Simulation summary

With r²SCAN, we obtain for Ca2AgInTe4 (I-42m) a CBM effective mass of 0.22 m₀. Calculations on SnGeHfO6 (P312, #149) with r²SCAN yield a CBM effective mass of 0.28 m₀. Calculations on Cs4SiCN4 (C2/m, #12) with r²SCAN yield a CBM effective mass of 0.62 m₀. Calculations on CaPS3 (R-3, #148) with r2SCAN+D3(BJ) yield a CBM effective mass of 0.91 m₀.